Calculated properties

amorphous SiO2 with 4.1 OH per nm², band of the antisymmetric deformation of CH3 bonded to Si (4 modes per cell) at the reacting site after the step O-H* + SiMe3Cl → O-SiMe2Cl* + CH4, 1.5 nm² cell
functional: r2SCAN+rVV10
remark: not checked against measurements; one small patch, and a learned potential made the glass; the product may have lower forms
infrared intensity per cell for polarization perpendicular to the surface: 6.8 km/mol